crystal	symmetry	functional	net moment with spins free to turn [μB per formula unit]
Fe2GeO5	P1	r2SCAN+U, by a search for non-collinear orders	5.00
Mn3B	P6322	r2SCAN, by a search for non-collinear orders	0.00
L12 IrMn$_3$	Pm-3m, cubic	r2SCAN, by a search for non-collinear orders	0.00
TlMnRhSe3	P63mc	r2SCAN, by a search for non-collinear orders	0.00